Simulation summary

r2SCAN gives monoclinic Au₂GeSr₂ (C2/m) a permittivity at 633 nm (ε1) of -3.7 and a permittivity at 633 nm (ε2) of 12. r²SCAN+rVV10 gives rhombohedral SnTe₂ (R3̄m) an energy of formation of -0.1 eV/atom. r2SCAN gives tetragonal In₂Mg₆N (P4/mmm) a states at the Fermi level per eV per atom of its element (In 5s) of 0.059, a states at the Fermi level per eV per atom of its element (In 5p) of 0.77 and a states at the Fermi level per eV per atom of its element (N 2p) of 0.17. r2SCAN predicts that tetragonal AlNi₁₄V (P4/mmm) has a plasma frequency of 3.22 eV, a rms Fermi velocity of 1.98 ×10⁵ m/s, a resistivity times mean free path of 13.1 ×10⁻¹⁶ Ω m², a lowest plasma frequency of 2.71 eV, a highest plasma frequency of 3.44 eV and a resistivity times mean free path along best axis of 12.3 ×10⁻¹⁶ Ω m².